DFT results

compound, space group, system, functional, result
MnSb2F12, P-1, "(011) surface, ending in F over F and F", r2SCAN+U+rVV10, moment within spheres of topmost atoms (Mn) 4.24 μB
Cs2Ni(NO3)4, "P-1, triclinic", "(0 0 1) surface plane, terminated by CsO over O", r2SCAN+U, moment within spheres of topmost atoms (Ni) 1.68 μB
GdCd2, "P6/mmm, hexagonal", "(10-10) surface plane, terminated by Cd over Gd", DFT (r2SCAN), moment within spheres of topmost atoms (Gd) 7.53 μB
Hf2Cr2C3, "C2/m, monoclinic", "(0 0 1) surface plane, terminated by Cr over C", DFT (r2SCAN), moment within spheres of topmost atoms (Cr) 2.12 μB